First-principles data

Compound, Case, Method, Remark, Result
"aqueous cleavage of the In-O bond of In(OH)2(H2O)-OZn(OH)(H2O)2 (a cluster model of an oxide of In, Ga, Zn or Sn, such as IGZO or ITO) by H2O2 (keeping its O-O bond)", "3 extra explicit H2O, [etchant] = 1 M, incoming ligand coordinates to the metal first", r2SCAN-D4/SMD//B3LYP-D4, "this method missed its lab check; the change with temperature is unreliable; the metal has fewer neighbors than in many solids, so may react far more easily than its film; the metal may hold too few waters; ωB97M-V's barriers on metals are below measured ones; forms with a further bridge, which can be much lower, were left out", log10(k_Eyring/s⁻¹) per bond at 80 °C with 1 mol/L etchant 8.4
In–O bond cleavage in In(OH)2(H2O)-OIn(OH)2(H2O) (a cluster model of In2O3) by H2PO4⁻ in aqueous solution, "3 extra explicit H2O, [etchant] = 1 M, incoming ligand coordinates to the metal first", PBE0-D3(BJ)/SMD//B3LYP-D4, "this method missed its lab check; the change with temperature is unreliable; the metal has fewer neighbors than in many solids, so may react far more easily than its film; the metal may hold too few waters; ωB97M-V's barriers on metals are below measured ones; forms with a further bridge, which can be much lower, were left out", log10(k_Eyring/s⁻¹) per bond at 80 °C with 1 mol/L etchant 6.9; log10(k_Eyring/s⁻¹) per bond at 160 °C with 1 mol/L etchant 7.9